Computed values

DFT-HSE06 gives the Cu(Zn)–Li(i) center in zinc oxide (charge +1, spin 1/2, about C1 symmetry, nucleus: Cu with 4 O at 1.87 to 2.29 Å and 1 Li at 2.41 Å, part of the defect and with the most spin) (remark: transition-metal guests' couplings missed their lab check; much of the isotropic part may be the PAW potential's error; the orbital term is left out, and may be large) a principal value of A(⁶³Cu) closest to zero of -55.2 MHz, an intermediate-magnitude principal value of the ⁶³Cu hyperfine tensor of 253 MHz, a ⁶³Cu hyperfine A-tensor eigenvalue with the largest absolute value of -712 MHz and a core spin-polarization contribution to A_iso(⁶³Cu) of -234 MHz.